Simulation summary

EuSi(PO4)2 (P-3) by DFT (PBEsol) -> Hubbard-I promotion energy of an f electron into empty conduction states 3.9 eV
YbP2O4Cl (Imma) by DFT (PBEsol) -> Hubbard-I promotion energy of an f electron into empty conduction states 8.5 eV
Sr2EuSbO6 (R-3) by DFT (PBEsol) -> Hubbard-I promotion energy of an f electron into empty conduction states 7.9 eV
YbNiAl2 (Cmcm) by DFT (PBEsol) -> Hubbard-I promotion energy of an f electron into empty conduction states 6.1 eV
NaEu(CO3)2 (R-3) by DFT (PBEsol) -> Hubbard-I promotion energy of an f electron into empty conduction states 8.8 eV
Sm5ZnBi3 (P63/mcm) by DFT (PBEsol) -> Hubbard-I promotion energy of an f electron into empty conduction states 5.4 eV
YbSbO4 (Cmmm) by DFT (PBEsol) -> Hubbard-I promotion energy of an f electron into empty conduction states 6.4 eV
EuBiO4 (Fddd) by DFT (PBEsol) -> Hubbard-I promotion energy of an f electron into empty conduction states 5.4 eV
La3SmAl2 (Pmc21) by DFT (PBEsol) -> Hubbard-I promotion energy of an f electron into empty conduction states 5.4 eV
PuSBr (Pmmn) by DFT (PBEsol) -> Hubbard-I promotion energy of an f electron into empty conduction states 3.2 eV
Li3NdBi2 (P-3m1) by DFT (PBEsol) -> Hubbard-I promotion energy of an f electron into empty conduction states 5.8 eV
SmPd2As2 (I4/mmm) by DFT (PBEsol) -> Hubbard-I promotion energy of an f electron into empty conduction states 6.2 eV
Cm2Mn2Ga (Immm) by DFT (PBEsol) -> Hubbard-I promotion energy of an f electron into empty conduction states 3.0 eV
Eu3SnI8 (P-3m1) by DFT (PBEsol) -> Hubbard-I promotion energy of an f electron into empty conduction states 2.6 eV
Tm2In (P63/mmc) by DFT (PBEsol) -> Hubbard-I promotion energy of an f electron into empty conduction states 4.7 eV
Eu2O2Te (I4/mmm) by DFT (PBEsol) -> Hubbard-I promotion energy of an f electron into empty conduction states 8.1 eV